Task: estimate the r2SCAN result for an In atom (bonded to 6 O; 3.14 Å from the defect) at interstitial H (charge -1; as a hydroxyl; nearest metals Zn at 2.6 Å, In at 2.7 Å, In at 3.0 Å, In at 3.1 Å and In at 3.1 Å) in a-InGaZnO (In:Ga:Zn = 2:1:1) (remark: such values missed their lab check, which had only other elements; a learned potential made the glass; metals trap two of the electrons, and in HSE06 such forms are almost never as stable as charge +1; includes a lasting rearrangement of the glass; the sign means little, as η is near 1).
Answer: nuclear quadrupole interaction constant C_Q(¹¹⁵In) 136 MHz and asymmetry parameter η of the electric field gradient tensor 0.94